| Compound | Space group | Case | Theory | Remark | Result |
|---|---|---|---|---|---|
| single N-for-O substitution in amorphous-phase InGaZnO4 | - | fourfold O site in the pristine host, with Ga at 1.89 Å, Zn at 2.07 and 2.15 Å, and In at 2.13 Å | r2SCAN | a learned potential made the glass; not checked against measurements, and a related check on crystals missed; the RPA puts such levels lower in energy; one site in one model | (+/-) thermodynamic transition level below the conduction band edge 0.49 eV |
| Si2N2O in non-crystalline form | - | one Ar atom, energetically preferred site in one glass model, centered 3.21 Å from the nearest atom of the unperturbed network, closest approach Ar–O at 3.23 Å | rev-vdW-DF2 on r2SCAN+rVV10 geometries | not checked against measurements; a learned potential made the glass | insertion energy (from the gas phase, negative when bound) -0.27 eV |
| Al3Zr | No. 139 | point defect Al_i, D0₂₃ structure | PBEsol + transition-state theory with r2SCAN vibrations | the same calculation in r2SCAN missed its lab check on diffusion in compounds | base-10 logarithm of the point-defect diffusivity (cm²/s) at 300 °C for migration within the basal plane -8.0 |
| uncovered Cu(111) substrate | - | one impact of a neutral 25 eV Ar atom, impact along the surface normal, target point offset 0.1 Å from the highest Cu, initial lateral distances 0.10 Å to top Cu and 1.36 Å to subsurface Cu (2.1 Å deep), substrate temperature 0 K, at the time of maximum force on the incident particle | PBEsol on r2SCAN geometries | not checked against measurements; one trajectory, not a mean | potential energy referenced to the undisturbed surface and a distant projectile 15.45 eV |
| otherwise H-covered 4H-SiC(11-20) | - | reaction NH3(g) → NH2* + H* (dissociative adsorption; NH2 goes to the Si atom and H to the C atom) at two bonded surface atoms (bare Si and bare C), 1.07 nm² cell | r2SCAN+rVV10 | this method missed its lab check on barriers | activation energy with respect to the adsorbed reactant 0.53 eV; ΔE‡ measured from the infinitely separated reactants -1.02 eV; ΔE‡_rev 2.45 eV |
| a-In–Ga–Zn–O with cation ratio In:Ga:Zn = 1:2:1 | - | O atom (bonded to 3 Ga; 3.35 Å from the defect) at interstitial H (charge +1; as a hydroxyl; nearest metals In at 2.5 Å, Ga at 2.5 Å, In at 2.6 Å, Ga at 3.0 Å and Ga at 3.0 Å) | r2SCAN | such values missed their lab check; a learned potential made the glass; includes a lasting rearrangement of the glass | C_Q(¹⁷O) 5.38 MHz; electric field gradient asymmetry parameter 0.45 |
| the reaction AlF* → Al* + F* on Al/Co-terminated CoAl(110) | - | - | optB88-vdW//rev-vdW-DF2 | the same calculation in rev-vdW-DF2 missed its lab check | activation energy (E_a) relative to the adsorbed reactant state 1.42 eV; apparent activation barrier, referenced to the gas-phase reactant -1.33 eV |
| one Li atom on substrate-free monolayer 1H-MoS2 with a Mo-centred vacancy including three of its first-shell S atoms (cut from the top face) | - | - | r2SCAN+rVV10 | not checked against measurements; leaving the opening costs more | penetration barrier from above, relative to the landing site 0.27 eV; E_a for penetration of the sheet from below, from the landing site 0.30 eV |
| isolated system of one neutral rhodium atom and one neutral xenon atom | - | lowest-energy state found, separate α and β spatial orbitals | scalar-relativistic r2SCAN | - | expectation value of S² at a separation of 0.35 Å 0.77; expectation value of S² at a separation of 0.4 Å 0.76; expectation value of S² at a separation of 0.45 Å 0.75; expectation value of S² at a separation of 0.5 Å 0.75; expectation value of S² at a separation of 0.6 Å 0.75; expectation value of S² at a separation of 0.7 Å 0.76 |
| one Cd atom on free-standing graphene with a Stone-Wales defect | - | at its deepest site | r2SCAN+rVV10 | the atom heals the defect | d_⊥ from the sheet mid-plane 3.35 Å; net Bader charge of Cd 0.03 e; atomic moment of cadmium by Hirshfeld analysis 0.00 μ_B; net spin moment 0 μ_B; shortest cadmium–carbon distance 3.63 Å |
| α-Al2O3 (0001) (hydroxylated, bridging OH: 15.3 nm⁻²) | - | O atom (in C8H10O2Ru; bonded to C; one of 2 alike) of the adsorbed product of the step Ru(dmbd)(CO)3 → Ru(dmbd)(CO)2* + CO (dmbd = 2,3-dimethylbutadiene), surface coverage 0.73 nm⁻² | r2SCAN on r2SCAN+rVV10 geometries | the product may have lower forms | O Bader charge (ground state) -1.18 e; atoms-in-molecules (AIM) charge on O with the core vacancy present and its charge counted -0.70 e; core-hole-induced increase in the adsorbate's Bader electron count (overestimates CT) 0.12; spread of the O 1s initial-state shifts across like atoms (highest minus lowest) 0.07 eV |
| (2×1)-reconstructed Si(100) carrying one Cl on every dimer atom | - | etch step (*Si)2(*SiCl)GeCl + HCl(g) → (*Si)2GeCl2 + *SiHCl (HCl breaking the Ge-Si dimer bond; Ge in place of the reacting Si atom), A = 1.18 nm² per surface cell | r2SCAN+rVV10 | - | difference in zero-point energy between the transition state and the adsorbed state (TS minus adsorbed) -0.09 eV; ZPVE correction to the saddle-point energy relative to isolated reactants -0.06 eV; zero-point correction to the adsorption energy before reaction 0.03 eV; difference in zero-point vibrational energy between the product and the separated reactants 0.07 eV |
| H2(ads) on freestanding ML-WSe2 | - | molecular adsorption, coverage 0.66 nm⁻² | rev-vdW-DF2//r2SCAN+rVV10 | not checked against measurements | binding energy to the surface (negative if bound) -0.04 eV |
| hydroxylated (-111) face of monoclinic-phase HfO2 bearing 2.3 terminal and 2.3 bridging OH groups per square nanometer | - | Cl atom (in Cl3Hf; bonded to Hf, and to Hf of the surface; Cl-Hf 2.50 Å, Cl-surface Hf 2.69 Å) of the adsorbed product of the step O-H* + HfCl4 → O-HfCl3* + HCl, surface coverage 0.76 nm⁻² | PBEsol ΔSCF on r2SCAN+rVV10 geometries | its lab check passed, but had no case like this; the product may have lower forms | Cl 2p3/2 core-level binding energy (CLBE, from the surface's pre-adsorption vacuum level, aligned to one measured peak) 203.93 eV |
| first intermediate in the cleavage of the Ga–As bond of the GaAs cluster model Ga(OH)2(H2O)-AsH2 by H3PO4 in aqueous solution | - | 1 further explicit water, etchant at 1 mol/L, a path on which the metal first binds the new group; at this point: with the bond whole and a new group other than water on the metal | ωB97M-V/SMD//B3LYP-D4 | - | WBI(Ga–As_leaving) 1.02; IAO charge on the central Ga atom 1.07 e; leaving-arsenic IAO charge -0.07 e |
| amorphous Hf2Si2O5N2 | - | reaction Si-N + H2O → Si-OH + H-N of one molecule with one Si-N bond, at one 1.7 Å bond picked as typical, with the attacked Si bonded to 2 O and 2 N, and the leaving N to 3 Si at angles of 122° and 123° to the bond | r2SCAN on r2SCAN+rVV10 geometries | barely checked against measurements; a learned potential made the glass; other bonds change too; probably about 0.2 eV too low, to judge by coupled cluster on molecules; the search is unsure in glasses with a metal; the highest of 2 saddles; the attacked bond doesn't fully break; a higher saddle may lie on the way | transition-state energy relative to the gas-phase molecule and pristine glass 1.47 eV |